First-principles data

r2SCAN+U gives MgFe₂O₄ (C2/m) an effective hole mass 13° away from the [10−1] direction of 2.3 m₀, an effective hole mass 30° away from the [101] direction of 3.1 m₀ and a hole effective mass along [010] of 4.4 m₀. r2SCAN+rVV10 shifted to the HSE06 gap gives K₃TaS₄ (Pnma) a RI (long-wavelength limit) of 2.02, an optical dielectric constant of 4.10, a real refractive index (589 nm) of 2.12, a long-wavelength refractive-index anisotropy of 0.023, a birefringence at a wavelength of 589 nm of 0.028 and an Abbe number of 14.